Computed values

| compound | space group | system | theory | result |
|---|---|---|---|---|
| Cs₂AgGeBr₄Cl₂ | I4/mmm | non-spin-polarized | r2SCAN+rVV10 | theoretical band gap Eg 0.00 eV |
| BiClF₂ | P-3m1 | - | r2SCAN+rVV10 | net magnetization 0.00 μB per atom |